DFT-r2SCAN run on CaGeIrO5 (space group No. 15) finished: magnetic moment = 0.00 μB/atom